Calculated properties

A surface Mg atom (bonded to 5 O, and to N of the adsorbate; 1.1 Å below the adsorbate-free surface's top heavy atom; one of 3 alike) beside the adsorbed product of the step OH* + aniline → NHPh* + H2O on hydroxylated MgO(111), with 13.1 bridging OH per nm² (coverage 1.09 per nm²) was studied in r2SCAN ΔSCF on r2SCAN+rVV10 geometries (remark: the product may have lower forms), where its magnesium 2p3/2 core-electron binding energy shift (ΔCEBE) from the same level in the substrate equals 0.12 eV, its initial-state term of ΔE_B(Mg 2p3/2) relative to the substrate line equals 0.16 eV and its relaxation contribution to the Mg 2p3/2 chemical shift with respect to the substrate peak equals -0.04 eV.